Simulation summary

GeSb2Se4 (R-3m), at 1 GPa by r2SCAN+rVV10 → ΔV/V_0 -2.393 %